First-principles data

## antiferrodistortive TiSrO3, substitutional Hg on the Ti site, net magnetization 0 μB (q = +2), 1 μB (q = +1)
DD-r2SCAN results
remark: one charge is never the lowest (negative U); depends on the cell's size; may include a distortion of the host itself
total mass-weighted distortion ΔQ (+2/+1): 1.77 amu^½ Å
maximum displacement of any atom between the q = +2 and q = +1 geometries: 0.14 angstrom

## Si, substitutional Ga impurity neighboring a substitutional In impurity, net magnetization 0 μB (q = 0), 1 μB (q = -1)
HSE06 hybrid DFT results
total mass-weighted distortion ΔQ (0/-1): 2.41 amu^½ Å
maximum displacement of any atom between the q = 0 and q = -1 geometries: 0.17 angstrom

## AlAs, substitutional Cr on the Al site, net magnetization 3 μB (q = 0), 4 μB (q = -1)
HSE06 hybrid DFT results
total mass-weighted distortion ΔQ (0/-1): 2.42 amu^½ Å
maximum displacement of any atom between the q = 0 and q = -1 geometries: 0.13 angstrom

## GaN, substitutional Fe on the Ga site neighboring an interstitial F atom, net magnetization 4 μB (q = 0), 5 μB (q = -1)
HISS results
remark: the same atoms are lower as another defect
total mass-weighted distortion ΔQ (0/-1): 1.24 amu^½ Å
maximum displacement of any atom between the q = 0 and q = -1 geometries: 0.14 angstrom

## sinoite (Si2N2O), substitutional P on the Si site, net magnetization 0 μB (q = -1), 1 μB (q = -2)
HSE06 hybrid DFT results
remark: it has rearranged away from the named sites; one charge is never the lowest (negative U)
total mass-weighted distortion ΔQ (-1/-2): 4.58 amu^½ Å
maximum displacement of any atom between the q = -1 and q = -2 geometries: 0.58 angstrom

## HfSiO4 (I41/amd, tetragonal), substitutional Bi on the Hf site, net magnetization 0 μB (q = +1), 1 μB (q = 0)
DD-r2SCAN results
total mass-weighted distortion ΔQ (+1/0): 1.55 amu^½ Å
maximum displacement of any atom between the q = +1 and q = 0 geometries: 0.09 angstrom

## c-In2O3, substitutional Se on the O site, net magnetization 0 μB (q = +2), 1 μB (q = +1)
HISS results
remark: one charge is never the lowest (negative U)
total mass-weighted distortion ΔQ (+2/+1): 4.82 amu^½ Å
maximum displacement of any atom between the q = +2 and q = +1 geometries: 0.36 angstrom

## wurtzite AlN (P63mc), P on N's site, net spin 1 μB at charge +3 and 0 μB at charge +2
HISS results
remark: the same atoms are lower as another defect
total mass-weighted distortion ΔQ (+3/+2): 1.42 amu^½ Å
maximum displacement of any atom between the q = +3 and q = +2 geometries: 0.15 angstrom